First-principles data

formula & space group & method & remark & energy of mixing from Hf2ZrSnSe8 and Hf2ZrSnS8 in the C2/m structure [meV/atom] \\
\hline
monoclinic Hf2S4Se4SnZr & No. 12 & DFT-r2SCAN & doubtful: it includes the strain energy of another functional's geometry & 10.51 \\